First-principles data

MACE-MPA-0 (machine-learned potential) run on TiRuO4 [P21/c], (001) surface, 9.7 Å film finished: surface energy = 1.05 J/m2
HSE12s run on tetragonal Hf₂Zr₃C₂N₃ [I4/mmm], (110) slab, 9.2 Å thick layer (remark: doubtful: it includes the strain energy of another functional's geometry) finished: surface energy = 1.64 J/m2
HSE06 run on hexagonal Ti₄C₂AsP [P-6m2], (11-20) slab, 4.7 Å thick layer (remark: doubtful: it includes the strain energy of another functional's geometry) finished: surface energy = 2.33 J/m2
HSE06 run on BaTeS3 [Pnma], (001) surface, 11.0 Å film finished: surface energy = 0.24 J/m2
BEEF-vdW run on Zr2N [I41/amd], (001) surface, 11.9 Å film (remark: doubtful: it includes the strain energy of another functional's geometry) finished: surface energy = 1.74 J/m2
r2SCAN run on trigonal Sr₂Ag₆Sn [P-3m1], (11-20) slab, 11.9 Å thick layer finished: surface energy = 0.74 J/m2
PET-OMat-S (machine-learned potential) run on orthorhombic Li₅ReN₄ [Pmmn], (010) slab, 10.0 Å thick layer finished: surface energy = 0.87 J/m2
HSE06 run on tetragonal Ti₄WRu₃ [P4/mmm], (110) slab, 4.3 Å thick layer (remark: doubtful: it includes the strain energy of another functional's geometry) finished: surface energy = 2.69 J/m2